At the r2SCAN+rVV10 level, initially unpassivated ruthenium (10-10) surface with nitrogen adsorbed to an areal density of 13.1 atoms/nm² (0.92 nm² cell) (remark: a rebuilt layer, which a real surface needn't reach; from a provisional projection; r2SCAN+rVV10's magnetism here may be an artefact) shows a mean Ru–Ru back-bond ICOHP before modification (intact bonds, lifted surface Ru bonded to 3 added N) of -1.76 eV and an average back-bond ICOHP after modification (intact bonds to Ru only, lifted surface Ru coordinated to 3 added N) of -1.00 eV.